Calculated properties

crystal  case  method  remark  vertical transition level relative to the valence band maximum of In<sub>0.5</sub>Ga<sub>0.5</sub>As, q = +1 → +2 [eV]  E<sub>relax</sub> after vertical transition (+1 → +2) [eV]  offset ΔQ of the potential energy minima in the configuration coordinate diagram, +2/+1 [amu^½ Å]
an O vacancy near the interface of Al2O3 on cation-terminated In0.5Ga0.5As(001)  4.5 Å into the amorphous Al2O3 from interface 2, the lower cation-terminated (001) face of In0.5Ga0.5As against Al2O3, at a site bonded to 3 Al  HSE06  one site in one model; one charge is only metastable; a lower structure may be missing; this method missed its lab check; includes rebonding  0.05  1.95  5.6